Ti3ZrBi2P2 (No. 187) (P3m1 order with 23% unlike pairs) was studied in HSE (remark: doubtful: it includes the strain energy of another functional's geometry), where its configurational energy relative to the ordered P3m1 structure containing 27% unlike pairs equals 2.242 meV/atom.